Within r²SCAN+rVV10, orthorhombic Rb$_{2}$AgTaTe$_{4}$ (Fddd, no. 70) is found to have a formation energy of -0.75 eV/atom. Within DD-r²SCANH, monoclinic ScOF is found to have a bandgap difference (lowest direct − fundamental, DD-r2SCANH) of 0.15 eV.